Within transition-state theory on optB88-vdW//r2SCAN+rVV10 (no better than guessing on published processes), the initial uptake of tricarbonyl(trimethylenemethane)ruthenium with no inhibitor on bare NiAl(110) versus amorphous SiO2 with 4.1 OH per nm² (precursor at 10 Pa) (remark: r2SCAN+rVV10 missed its lab check on sticking probabilities; first steps on ideal surfaces, not a film's selectivity; one patch of a glass that a learned potential made; the reference surface relaxed to a lower form; the slab has a lower form; this approach missed its lab check on selectivity; uptake on NiAl(110) may be too high) is found to have a lg of the uptake rate on NiAl(110) relative to that on SiO<sub>2</sub>, at 150 °C of 4.6.